Calculated properties

compound	case	functional	remark	result
yttrium interstitial in amorphous Ta40W35Si25	relaxed from the largest voids, mean over sites	r²SCAN	this method missed its lab check; a learned potential made the glass; some hops end in hardly any well; single hops understate the barrier to diffusion	lowest barrier for a single hop 2.48 eV; insertion energy at the transition state of the easiest hop, with respect to bulk Y 5.16 eV
an extra Mg atom in amorphous TaN	relaxed from the largest voids, mean over sites	PBEsol on r2SCAN geometries	the same calculation in r2SCAN missed its lab check; a learned potential made the glass; some hops end in hardly any well; single hops understate the barrier to diffusion	lowest barrier for a single hop 1.84 eV
beryllium interstitial in amorphous Ta50N32O18	relaxed from the largest voids, mean over sites	r²SCAN	this method missed its lab check; a learned potential made the glass; single hops understate the barrier to diffusion	lowest barrier for a single hop 1.08 eV; insertion energy at the transition state of the easiest hop, with respect to bulk Be 0.22 eV
tin interstitial in amorphous W39Si23N38	relaxed from the largest voids, mean over sites	RPBE on r2SCAN geometries	the same calculation in r2SCAN missed its lab check; a learned potential made the glass; other atoms move most in some hops; the glass settled further at some sites; single hops understate the barrier to diffusion	lowest barrier for a single hop 2.31 eV
an extra Li atom in amorphous Ti42Si8N50	relaxed from the largest voids, mean over sites	RPBE on r2SCAN geometries	the same calculation in r2SCAN missed its lab check; a learned potential made the glass; the glass settled further at some sites; single hops understate the barrier to diffusion	lowest barrier for a single hop 1.15 eV; insertion energy at the transition state of the easiest hop, with respect to bulk Li 0.31 eV
potassium interstitial in amorphous TiN	relaxed from the largest voids, mean over sites	r²SCAN	this method missed its lab check; a learned potential made the glass; the glass settled further at some sites; single hops understate the barrier to diffusion	lowest barrier for a single hop 2.31 eV
beryllium interstitial in amorphous Cu50Ta50	relaxed from the largest voids, mean over sites	r²SCAN	this method missed its lab check; a learned potential made the glass; single hops understate the barrier to diffusion	lowest barrier for a single hop 0.72 eV